Simulation summary

At the r2SCAN level, CaGaF6 (#225) shows an interband ε2 (0.5 eV) of 6.3, an interband ε2 (0.75 eV) of 0.82, an interband ε2 (1 eV) of 0.14, an interband ε2 (1.25 eV) of 0.05, an interband ε2 (1.5 eV) of 0.01 and an interband ε2 (2 eV) of 0.00.
According to r2SCAN, PdPtCuGa (#47) has a permittivity at 633 nm (ε1) of -6.7 and a permittivity at 633 nm (ε2) of 22.
According to r2SCAN+rVV10, Ba6Bi2ON (#225) has an interband ε2 (0.5 eV) of 8.0, an interband ε2 (0.75 eV) of 7.2, an interband ε2 (1 eV) of 5.2, an interband ε2 (1.25 eV) of 1.7, an interband ε2 (1.5 eV) of 0.58 and an interband ε2 (2 eV) of 3.1.
At the HSE06 level, RbH2SI (Pmma) shows a computed band gap of 4.80 eV.
According to r2SCAN, Ti3RuPd4 (P4/mmm) (remark: metallic, and in good metals electrons carry most of the heat) has a bulk over shear modulus of 3.04, a longitudinal sound speed of 5.43 km/s, a transverse sound speed of 2.60 km/s, a mean sound speed of 2.92 km/s, a Debye temperature of 352 K and a minimum lattice thermal conductivity of 0.97 W/(m K).
According to r2SCAN, TiCo2Al3 (P4/mmm) has a colour CIELAB (L*) of 74, a colour CIELAB (a*) of 2, a colour CIELAB (b*) of 3 and a colour CIELAB (C*) of 4.
According to r2SCAN+U, LaBi3Ni4O12 (#1) has an elastic constant (C24) of 7.7 GPa, an elastic constant (C25) of 6.4 GPa, an elastic constant (C26) of 6.4 GPa, an elastic constant (C34) of 7.2 GPa, an elastic constant (C35) of 11.4 GPa and an elastic constant (C36) of 15.3 GPa.
At the r2SCAN level, Cu(SO2)2(PF6)2 (Fdd2) shows a formation energy of -2.15 eV per atom.
At the r2SCAN shifted to the HSE06 gap level, Li2TbSbS4 (#10) (remark: 4f levels left out) shows a computed onset above band gap of 0.51 eV, an onset of direct absorption at 10 per μm of 3.15 eV, a direct absorption at 589 nm of 0.00 per μm and an efficiency of an ideal solar cell 0.5 μm thick by direct absorption of 9.4 %.
According to r2SCAN, Mg8RuIn2 (#71) has a nearest neighbours (Mg–Ru) of 2.64 Å, a nearest neighbours (Mg–Mg) of 2.91 Å and a nearest neighbours (Mg–In) of 2.97 Å.
According to r2SCAN, La2RhPd3Sb4 (#115) has a mean Bader basin volume (La) of 23.3 Å³, a mean Bader basin volume (Rh) of 21.4 Å³, a mean Bader basin volume (Pd) of 21.1 Å³ and a mean Bader basin volume (Sb) of 24.0 Å³.
According to r2SCAN + SOC, CaAlIO6 (P-31c) has a valence spin splitting of 0.00 meV, a valence spin splitting coefficient α of 0.00 eV Å, a conduction spin splitting of 0.00 meV and a conduction spin splitting coefficient α of 0.00 eV Å.
At the r2SCAN level, Ba2Cr2OSe2F2 (I4/mmm) shows a field gradient Vzz (Se) of -0.91 ×10²¹ V/m², a field gradient's asymmetry (Se) of 0.00, a field gradient Vzz (F) of 1.21 ×10²¹ V/m² and a field gradient's asymmetry (F) of 0.00.
At the r2SCAN level, Sr2CaPd7Pt2 (#166) shows a net spin moment (with spin-orbit coupling) of 0.00 μB per formula unit.
According to r2SCAN, NbFeNiRh (Pmmm) has a mean Bader basin volume (Nb) of 12.6 Å³, a mean Bader basin volume (Fe) of 11.6 Å³, a mean Bader basin volume (Ni) of 12.4 Å³ and a mean Bader basin volume (Rh) of 16.5 Å³.
According to r2SCAN, Sc4NiZn3 (#123) has a formation energy of -0.42 eV per atom.
According to r2SCAN, TaCoAs (#189) has an interband ε2 (3 eV) of 15 and an interband ε2 (5 eV) of 11.
At the r2SCAN level, La2YRh9 (#166) shows a mean Bader basin volume (La) of 19.7 Å³, a mean Bader basin volume (Y) of 15.0 Å³ and a mean Bader basin volume (Rh) of 17.7 Å³.
According to r2SCAN+rVV10, the 119Sn Mössbauer spectrum of K2Sc2SnS6 (#12) has an isomer shift against CaSnO3 or SnO2 (Sn) of 1.04 mm/s, a quadrupole splitting (Sn) of 0.22 mm/s, a field gradient Vzz (Sn) of -2.58 ×10²¹ V/m² and a field gradient's asymmetry (Sn) of 0.32.
At the r2SCAN level, Sr2PtZn3Ga4 (#115) shows a plasma frequency of 5.44 eV, a rms Fermi velocity of 7.42 ×10⁵ m/s, a resistivity times mean free path of 12.9 ×10⁻¹⁶ Ω m², a lowest plasma frequency of 3.81 eV, a highest plasma frequency of 6.10 eV and a resistivity times mean free path along best axis of 10.1 ×10⁻¹⁶ Ω m².
At the r2SCAN level, Ca2MnIr4Si3 (P-4m2) shows a bulk modulus of 159 GPa.
According to r2SCAN, RbLi7Si2O8 (C2/m) has an electron mass (at 13° from the normal to the ab plane) of 0.56 m_e, an electron mass (at 13° from a) of 0.58 m_e and an electron mass (along b) of 0.60 m_e.
According to r2SCAN, ZrZnInGa (Pmmm) has a field gradient Vzz (Ga) of 9.26 ×10²¹ V/m², a field gradient's asymmetry (Ga) of 0.16, a quadrupole coupling size (Ga) of 38.3 MHz and a highest NQR line (Ga) of 19.2 MHz.
At the r2SCAN level, Sc2FeRu4RhB2 (#127) shows a field gradient Vzz (Ru) of 3.70 ×10²¹ V/m², a field gradient's asymmetry (Ru) of 0.14, a quadrupole coupling size (Ru) of 41.1 MHz, a highest NQR line (Ru) of 12.3 MHz, a field gradient Vzz (Rh) of -10.5 ×10²¹ V/m² and a field gradient's asymmetry (Rh) of 0.31.
At the r2SCAN+rVV10 level, Td-WTe2 shows an elastic constant (C11) of 133 GPa, an elastic constant (C12) of 42.3 GPa, an elastic constant (C13) of 18.0 GPa, an elastic constant (C22) of 174 GPa, an elastic constant (C23) of 14.5 GPa and an elastic constant (C33) of 33.7 GPa.
According to r2SCAN+U+rVV10, Na2CuMnBr6 (P1) has an electrons per atom (filled shells, Cu 3d) of 9.5, a band centre from the valence band top (filled shells, Cu 3d) of -2.15 eV, an electrons per atom (filled shells, Mn 3d) of 5.2, a band centre from the valence band top (filled shells, Mn 3d) of -3.20 eV, an electrons per atom (filled shells, Br 4p) of 5.6 and a band centre from the valence band top (filled shells, Br 4p) of -2.00 eV.
According to r2SCAN, Ti2V4Al3N3 (#15) has a states at the Fermi level of 0.42 per eV per atom.
At the r2SCAN+rVV10 level, PaCBr (#12) shows a nearest neighbours (C–C) of 1.43 Å, a nearest neighbours (Pa–C) of 2.28 Å and a nearest neighbours (Pa–Br) of 2.97 Å.
According to r2SCAN+U, Pb2PaMoO6 (#12) has a field gradient Vzz (Pb) of -4.19 ×10²¹ V/m², a field gradient's asymmetry (Pb) of 0.53, a field gradient Vzz (Mo) of 1.89 ×10²¹ V/m², a field gradient's asymmetry (Mo) of 0.96, a quadrupole coupling size (Mo) of 1.01 MHz and a highest NQR line (Mo) of 0.268 MHz.
At the r2SCAN+rVV10 level, (H3O)Al(H5O2)F5·2H2O (#7) shows a bulk modulus of 36 GPa.
At the r2SCAN level, HoMoO4F (#14) shows a hole mass (at 20° from [101]) of 2.1 m_e, a hole mass (along b) of 2.7 m_e and a hole mass (at 5° from [10−1]) of 23 m_e.
At the r2SCAN level, TaNi2Pt8 (C2/m) shows a site moments (Ta) of -0.06 μB and a site moments (Ni) of 0.95 μB.